Computed values

compound  case  theory  remark  IR intensity per cell from the dynamic dipole normal to the surface [km/mol]
clean, 2×1-reconstructed (001) face of silicon  band of the bend of GeH bonded to three Si (2 modes per cell) at the reacting site after the step AsH3(g) → AsH2* + H* (at the two atoms of one dimer (bare Si and bare Ge)), 2.4 nm² surface cell  r²SCAN+rVV10  not checked against measurements; this method's intensities are noisy on Si and Ge, and weak ones by twofold or more; the product may have lower forms  0.2
Q³ α-cristobalite SiO2(101) surface (4.9 SiOH nm⁻²)  band of the bend of NH bonded to Hf and N (mixed with the twist of NH2 bonded to Hf and N; the higher in wavenumber of 2 such; one mode per cell) at the reacting site after the step O-HfCl3* + N2H4 → O-HfCl2(NHNH2)* + HCl (earlier: HfCl4 binds at O-H and loses Cl as HCl), 1.6 nm² surface cell  PBEsol  not checked against measurements; the product may have lower forms  5.4